Calculated properties

With PBE0@PBE, we obtain for rhombohedral Tl3AsSe3 (thallium arsenic selenide) (R3m) (+1.5% shear deformation between [1-100] and [11-20]) a computed smallest direct gap of 1.595 eV. Experimentally, unstrained Tl3AsSe3 (R3m) has a band gap of 1.3 eV.
With vdW-DF2, we obtain for trigonal TiTaS2Se2 (P3m1) (remark: doubtful: it includes the strain energy of another functional's geometry) a formation energy of -1.00 eV per atom.